{"formula": "Cu3VTe3S", "sg": "R3m, #160", "case": "Cu vacancy defect, under the most favorable growth conditions for the defect", "xc": "r2SCAN with HSE06 band edges", "energy of defect formation with the Fermi level at the gap centre [eV]": 0.59}
{"formula": "YVO4", "sg": "I4_1/amd, #141", "case": "Mo atom occupying a vanadium lattice site", "xc": "HSE06 hybrid DFT", "remark": "further charges may be stable", "full width at half maximum of the emission band at 300 K for hole capture at charge 0 [eV]": 0.81}
{"formula": "monoclinic ZrO2", "case": "C atom occupying an O lattice site complexed with a Ca atom occupying a Zr lattice site", "xc": "HSE06 hybrid DFT", "remark": "C_O(+6) may not be converged; the host may rearrange around Ca_Zr(0)", "binding energy E_b (positive means attraction) for Fermi level at the host's own trapped hole's level [eV]": 0.90}
{"formula": "MgCd7O8", "sg": "P3m1, #156", "case": "In atom occupying a Cd lattice site, Wyckoff position 1b at (1/3, 2/3, 0.49)", "xc": "HSE06 hybrid DFT", "(1+/0) donor level above the valence band [eV]": 1.44, "(1+/0) donor level below the conduction band [eV]": 0.02}
{"formula": "SrZn(CO3)2", "sg": "R-3", "case": "(01-12) surface, ending in half a plane of O over C, O, half a plane of O and SrZn", "xc": "r2SCAN meta-GGA", "tensile surface stress τ averaged over in-plane directions [N/m]": -0.5}
{"formula": "ZrPdSi", "sg": "Pnma, #62", "case": "(100) facet, outermost layer Zr, subsurface Pd", "xc": "r2SCAN meta-GGA", "tensile surface stress τ averaged over in-plane directions [N/m]": 0.0}
{"formula": "monoclinic HfO2", "case": "S atom occupying an O lattice site complexed with an O interstitial", "xc": "r2SCAN meta-GGA", "remark": "S_O–O_i(+6) has rearranged away from the named sites; S_O–O_i(+6) may not be converged; the host may rearrange around S_O(+6); S_O(+6) may not be converged", "binding energy E_b (positive means attraction) for (S_O-O_i)⁶⁺ from S_O⁶⁺ + O_i⁰ [eV]": 3.35}
{"formula": "triclinic CaGe2O5", "case": "(110) facet, outermost layer 2 O, subsurface O, from the bulk band edges", "xc": "HSE06 hybrid DFT", "ionization potential [eV]": 8.03}
{"formula": "HfSi2O6", "sg": "C2/c, #15", "case": "(11-1) facet, outermost layer O, subsurface Si, from the bulk band edges", "xc": "HSE06 hybrid DFT", "electron affinity χ [eV]": 2.11}
{"formula": "LiInSe2", "sg": "Pna2_1, #33", "case": "Sn atom occupying an In lattice site, under the most favorable growth conditions for the defect", "xc": "r2SCAN+rVV10 with HSE06 band edges", "formation energy in the +1 charge state with the Fermi level at the valence band maximum [eV]": -1.20, "formation energy in the -1 charge state with the Fermi level at the valence band maximum [eV]": 2.77}
{"formula": "FeSiB", "sg": "C2/m", "case": "(001) surface, ending in Si over Fe", "xc": "r2SCAN meta-GGA", "local moment on the iron atoms nearest the surface [Bohr magnetons]": 1.41}
{"formula": "xenotime HoPO4", "case": "(110) facet, outermost layer 2 O, subsurface HoP, from the bulk band edges", "xc": "HSE06 hybrid DFT", "remark": "4f levels left out", "electron affinity χ [eV]": 1.03}